{"formula": "La3Cu5 intermetallic", "sg": "Pnma", "xc": "r2SCAN", "ρ [g/cm^3]": 7.21, "energy above the convex hull of competing phases [meV per atom]": 37, "cohesive energy [eV per atom]": 4.06, "electronic DOS g(EF) [per eV per atom]": 0.75}
{"formula": "Th9In2As8", "sg": "R-3m", "xc": "r2SCAN", "ρ [g/cm^3]": 9.31, "energy above the convex hull of competing phases [meV per atom]": 46, "cohesive energy [eV per atom]": 5.65, "electronic DOS g(EF) [per eV per atom]": 0.58}
{"formula": "lithium calcium molybdenum selenide (Li2CaMo6Se8)", "sg": "P1", "xc": "r2SCAN", "ρ [g/cm^3]": 5.94, "energy above the convex hull of competing phases [meV per atom]": 11, "cohesive energy [eV per atom]": 4.42}
{"formula": "BaO2", "sg": "Pa-3", "xc": "r2SCAN+rVV10", "ρ [g/cm^3]": 5.00, "energy above the convex hull of competing phases [meV per atom]": 213, "cohesive energy [eV per atom]": 4.60, "experiment": "BaO2 (tetragonal, I4/mmm): density 5.43 g/cm³"}
{"formula": "lithium gallium aluminum oxide (Li2GaAlO4)", "sg": "R-3m", "xc": "r2SCAN", "ρ [g/cm^3]": 4.32, "energy above the convex hull of competing phases [meV per atom]": 29, "cohesive energy [eV per atom]": 5.18}
{"formula": "Rb3LiHf11Te24", "sg": "P-1", "xc": "r2SCAN+rVV10", "ρ [g/cm^3]": 6.61, "cohesive energy [eV per atom]": 4.54}
{"formula": "zinc vanadium oxide (Zn2V3O8)", "sg": "P4332", "xc": "r2SCAN+U+rVV10", "ρ [g/cm^3]": 4.81, "energy above the convex hull of competing phases [meV per atom]": 7}
{"formula": "TlPb7", "sg": "Fm-3m", "xc": "r2SCAN", "ρ [g/cm^3]": 11.10, "energy above the convex hull of competing phases [meV per atom]": 2, "cohesive energy [eV per atom]": 2.72, "electronic DOS g(EF) [per eV per atom]": 0.58}
{"formula": "Ag3Si5As6", "sg": "I-43m", "xc": "r2SCAN+rVV10", "ρ [g/cm^3]": 5.28, "energy above the convex hull of competing phases [meV per atom]": 69, "cohesive energy [eV per atom]": 3.73}
{"formula": "cesium niobium oxide (CsNb3O6)", "sg": "P-62m", "xc": "r2SCAN", "ρ [g/cm^3]": 4.89, "energy above the convex hull of competing phases [meV per atom]": 59, "cohesive energy [eV per atom]": 6.30}
{"formula": "magnesium tin iodide (Mg2SnI6)", "sg": "P-31m", "xc": "r2SCAN+rVV10", "ρ [g/cm^3]": 4.65, "energy above the convex hull of competing phases [meV per atom]": 12, "cohesive energy [eV per atom]": 2.73}
{"formula": "cesium neodymium terbium telluride (Cs2NdTbTe4)", "sg": "P2/m", "xc": "r2SCAN", "ρ [g/cm^3]": 5.46, "energy above the convex hull of competing phases [meV per atom]": 3}
{"formula": "potassium tantalum oxide (KTaO3)", "sg": "Pm-3m", "xc": "r2SCAN", "ρ [g/cm^3]": 7.01, "energy above the convex hull of competing phases [meV per atom]": -86, "cohesive energy [eV per atom]": 6.39, "experiment": "density 7.022 g/cm³ (cubic perovskite, calculated from crystal structure)"}
{"formula": "zirconium carbide (Zr11C8)", "sg": "C2/m", "case": "spin-unpolarized", "xc": "r2SCAN", "ρ [g/cm^3]": 6.33, "cohesive energy [eV per atom]": 7.39, "electronic DOS g(EF) [per eV per atom]": 0.309}
{"formula": "sodium mercury telluride (Na16Hg3Te8)", "sg": "R-3m", "xc": "r2SCAN+rVV10", "ρ [g/cm^3]": 3.94, "energy above the convex hull of competing phases [meV per atom]": 28, "cohesive energy [eV per atom]": 2.45, "electronic DOS g(EF) [per eV per atom]": 0.02}
{"formula": "KTh2(AsO4)3", "sg": "C2/c", "xc": "r2SCAN", "ρ [g/cm^3]": 5.82, "energy above the convex hull of competing phases [meV per atom]": -39, "cohesive energy [eV per atom]": 5.53}
{"formula": "ThRu", "sg": "Cmcm", "xc": "r2SCAN", "ρ [g/cm^3]": 12.39, "energy above the convex hull of competing phases [meV per atom]": -113, "cohesive energy [eV per atom]": 6.66, "electronic DOS g(EF) [per eV per atom]": 0.60}
{"formula": "Zn2InAl6As7Te2", "sg": "Cmc21", "xc": "r2SCAN", "ρ [g/cm^3]": 4.45, "cohesive energy [eV per atom]": 3.42}
{"formula": "zircon-type ScVO4", "sg": "I41/amd", "xc": "r2SCAN+rVV10", "ρ [g/cm^3]": 3.81, "energy above the convex hull of competing phases [meV per atom]": -81, "cohesive energy [eV per atom]": 6.59, "experiment": "density 3600 kg/m³"}
{"formula": "Ruddlesden-Popper Ca4Ti3O10", "xc": "r2SCAN", "ρ [g/cm^3]": 3.88, "energy above the convex hull of competing phases [meV per atom]": 7, "cohesive energy [eV per atom]": 6.40}
{"formula": "ZrTiGeO6", "sg": "P321", "xc": "PBEsol", "ρ [g/cm^3]": 5.32, "energy above the convex hull of competing phases [meV per atom]": 37}
{"formula": "strontium ruthenium oxide (Sr2Ru2O7)", "sg": "Fd-3m", "xc": "r2SCAN", "ρ [g/cm^3]": 5.71, "energy above the convex hull of competing phases [meV per atom]": 81, "cohesive energy [eV per atom]": 5.17, "electronic DOS g(EF) [per eV per atom]": 0.22}
{"formula": "Ni4PdPtIr2O16", "sg": "Cmm2", "xc": "r2SCAN", "ρ [g/cm^3]": 8.07, "energy above the convex hull of competing phases [meV per atom]": 47, "cohesive energy [eV per atom]": 4.47, "electronic DOS g(EF) [per eV per atom]": 0.46}
{"formula": "NiCu12Ga3 intermetallic", "sg": "P4/mmm", "xc": "r2SCAN", "ρ [g/cm^3]": 9.02, "energy above the convex hull of competing phases [meV per atom]": 20, "cohesive energy [eV per atom]": 3.83, "electronic DOS g(EF) [per eV per atom]": 0.29}
{"formula": "Sc5Ir4Si10", "sg": "P4/mbm", "xc": "r2SCAN", "ρ [g/cm^3]": 6.80, "energy above the convex hull of competing phases [meV per atom]": -10, "cohesive energy [eV per atom]": 5.91, "electronic DOS g(EF) [per eV per atom]": 0.37}
{"formula": "copper scandium zirconium nitride (CuSc7Zr4N12)", "sg": "R-3m", "xc": "r2SCAN", "ρ [g/cm^3]": 5.28, "energy above the convex hull of competing phases [meV per atom]": 35, "cohesive energy [eV per atom]": 6.63, "electronic DOS g(EF) [per eV per atom]": 0.11}
{"formula": "tantalum molybdenum gallium boride (TaMoGaB3)", "sg": "Cmcm", "xc": "r2SCAN", "ρ [g/cm^3]": 10.13, "energy above the convex hull of competing phases [meV per atom]": 38, "cohesive energy [eV per atom]": 6.35, "electronic DOS g(EF) [per eV per atom]": 0.25}
{"formula": "bismuth hafnium telluride (Bi6Hf9Te16)", "sg": "P-3", "xc": "r2SCAN+rVV10", "ρ [g/cm^3]": 8.14, "energy above the convex hull of competing phases [meV per atom]": 45, "cohesive energy [eV per atom]": 4.46, "electronic DOS g(EF) [per eV per atom]": 0.28}
{"formula": "thallium gold telluride (Tl4Au3Te4)", "sg": "C2/m", "xc": "r2SCAN+rVV10", "ρ [g/cm^3]": 9.64, "energy above the convex hull of competing phases [meV per atom]": 44, "cohesive energy [eV per atom]": 2.99, "electronic DOS g(EF) [per eV per atom]": 0.16}
{"formula": "MnCoAl2", "sg": "R-3m", "xc": "r2SCAN", "ρ [g/cm^3]": 5.63, "energy above the convex hull of competing phases [meV per atom]": 59, "cohesive energy [eV per atom]": 4.16, "electronic DOS g(EF) [per eV per atom]": 0.29}
{"formula": "Ca2MgGeS4", "sg": "P3m1", "xc": "r2SCAN", "ρ [g/cm^3]": 2.97, "energy above the convex hull of competing phases [meV per atom]": 60, "cohesive energy [eV per atom]": 4.38}
{"formula": "calcium zinc sulfide (CaZnS2)", "sg": "P63mc", "xc": "r2SCAN", "ρ [g/cm^3]": 3.20, "energy above the convex hull of competing phases [meV per atom]": 167, "cohesive energy [eV per atom]": 3.92}